{"compound": "SrNiCr2O8", "space_group": "R-3", "method": "r2SCAN+U", "volume [Å³ per atom]": 12}
{"compound": "HfSnS4", "space_group": "P2/m", "method": "r2SCAN+rVV10", "volume [Å³ per atom]": 23}